Calculations on the F_N–P_N pair in α-GaN (charge +2, Cs symmetry) with RPBE at r2SCAN's lattice yield a mean distance from P to 4 Ga neighbours (for the defect's P, 72-site cell, one k-point) of 2.204 Å and a mean distance from F to 4 Ga neighbours (for the defect's F, 72-site cell, one k-point) of 2.198 Å.